First-principles data

Formula	System	Method	Remark	Result
gaseous InH(NMe2)2	name: bis(dimethylamido)hydridoindium	G0W0@ωB97X-D3(BJ)//ωB97X-D3(BJ)	not checked against measurements	vertical ionization energy from occupied level 2 (counted from the HOMO, degenerate levels as one) 8.4 eV; vertical ionization energy from occupied level 3 (counted from the HOMO, degenerate levels as one) 10.7 eV; vertical ionization energy from occupied level 4 (counted from the HOMO, degenerate levels as one) 10.8 eV; vertical ionization energy from occupied level 5 (counted from the HOMO, degenerate levels as one) 12.7 eV; vertical ionization energy from occupied level 6 (counted from the HOMO, degenerate levels as one) 13.0 eV; vertical ionization energy from occupied level 7 (counted from the HOMO, degenerate levels as one) 13.2 eV
gaseous Ca(OH)2	name: dihydroxocalcium	G0W0@ωB97X-D3(BJ)//ωB97X-D3(BJ)	not checked against measurements	vertical ionization energy from occupied level 2 (counted from the HOMO, degenerate levels as one) 10.3 eV; vertical ionization energy from occupied level 3 (counted from the HOMO, degenerate levels as one) 14.3 eV; vertical ionization energy from occupied level 4 (counted from the HOMO, degenerate levels as one) 15.3 eV; vertical ionization energy from occupied level 5 (counted from the HOMO, degenerate levels as one) 28.3 eV
gaseous Te(NH2)(NHtBu)	name: amido(tert-butylamido)tellurium	G0W0@ωB97X-D3(BJ)//ωB97X-D3(BJ)	not checked against measurements	vertical ionization energy from occupied level 2 (counted from the HOMO, degenerate levels as one) 8.9 eV; vertical ionization energy from occupied level 3 (counted from the HOMO, degenerate levels as one) 10.2 eV; vertical ionization energy from occupied level 4 (counted from the HOMO, degenerate levels as one) 11.1 eV; vertical ionization energy from occupied level 5 (counted from the HOMO, degenerate levels as one) 12.0 eV; vertical ionization energy from occupied level 6 (counted from the HOMO, degenerate levels as one) 12.3 eV; vertical ionization energy from occupied level 7 (counted from the HOMO, degenerate levels as one) 13.1 eV
gaseous Sb(OH)(OiPr)2	name: hydroxodiisopropoxoantimony	G0W0@ωB97X-D3(BJ)//ωB97X-D3(BJ)	not checked against measurements	vertical ionization energy from occupied level 2 (counted from the HOMO, degenerate levels as one) 10.2 eV; vertical ionization energy from occupied level 3 (counted from the HOMO, degenerate levels as one) 10.7 eV; vertical ionization energy from occupied level 4 (counted from the HOMO, degenerate levels as one) 11.7 eV; vertical ionization energy from occupied level 5 (counted from the HOMO, degenerate levels as one) 12.1 eV; vertical ionization energy from occupied level 6 (counted from the HOMO, degenerate levels as one) 12.6 eV; vertical ionization energy from occupied level 7 (counted from the HOMO, degenerate levels as one) 12.9 eV
gaseous SnMe3(acac)	name: (acetylacetonato)trimethyltin	G0W0@ωB97X-D3(BJ)//ωB97X-D3(BJ)	not checked against measurements	vertical ionization energy from occupied level 2 (counted from the HOMO, degenerate levels as one) 9.1 eV; vertical ionization energy from occupied level 3 (counted from the HOMO, degenerate levels as one) 9.8 eV; vertical ionization energy from occupied level 4 (counted from the HOMO, degenerate levels as one) 10.3 eV; vertical ionization energy from occupied level 5 (counted from the HOMO, degenerate levels as one) 11.1 eV; vertical ionization energy from occupied level 6 (counted from the HOMO, degenerate levels as one) 12.3 eV; vertical ionization energy from occupied level 7 (counted from the HOMO, degenerate levels as one) 12.7 eV
gaseous TeMe(NiPr2)	name: (diisopropylamido)(methyl)tellurium	G0W0@ωB97X-D3(BJ)//ωB97X-D3(BJ)	not checked against measurements	vertical ionization energy from occupied level 2 (counted from the HOMO, degenerate levels as one) 8.0 eV; vertical ionization energy from occupied level 3 (counted from the HOMO, degenerate levels as one) 10.6 eV; vertical ionization energy from occupied level 4 (counted from the HOMO, degenerate levels as one) 11.3 eV; vertical ionization energy from occupied level 5 (counted from the HOMO, degenerate levels as one) 11.5 eV; vertical ionization energy from occupied level 6 (counted from the HOMO, degenerate levels as one) 12.0 eV; vertical ionization energy from occupied level 7 (counted from the HOMO, degenerate levels as one) 12.5 eV